Computed values

orthorhombic Er3 Ga1 Te2 (space group Immm), element: Te
functional: r2SCAN+rVV10
V<sub>zz</sub>(Te): -5.44 10²¹ V/m²
field-gradient asymmetry (V<sub>xx</sub> − V<sub>yy</sub>)/V<sub>zz</sub> at the Te nucleus: 0.42